Simulation summary

We ran DFT (r2SCAN) on the (001) face of cotunnite-type SrH2 (Pnma, orthorhombic) (18.0-Å-thick slab) and found that its distance between the film's outermost nuclei is 16.79 Å and its shortest distance between two atoms is 2.390 Å. We ran DFT-PBE on the (11-20) surface of AlH3 (R-3c) (6.7 Å film) and found that its distance between the film's outermost nuclei is 6.872 Å and its shortest distance between two atoms is 1.591 Å. We ran DFT (r2SCAN) on the (110) face of δ-TiH2 (Fm-3m, cubic) (4.6-Å-thick slab) and found that its distance between the film's outermost nuclei is 3.279 Å and its shortest distance between two atoms is 1.789 Å. When the (11-20) face of MoTiNH (R3m, rhombohedral) (8.9-Å-thick slab) is calculated with DFT-PBE, the distance between the film's outermost nuclei is 7.462 Å and the shortest distance between two atoms is 1.912 Å. When the (001) surface of LiH (Fm-3m) (22.1 Å film) is calculated with DFT (r2SCAN), the distance between the film's outermost nuclei is 20.22 Å. We ran DFT-PBE on the (110) face of CoCs3F6 (Fm-3m, cubic) (6.8-Å-thick slab) (remark: not the ground state) and found that its distance between the film's outermost nuclei is 4.969 Å.